Calculated properties

Cu2HPO4 (P1) by HSE06 -> calculated min. direct gap 3.332 eV
C<sub>2</sub>H<sub>4</sub>S<sub>2</sub> (Pna2<sub>1</sub>, #33), pressure: 4.5 GPa by vdW-DF -> calculated min. direct gap 1.927 eV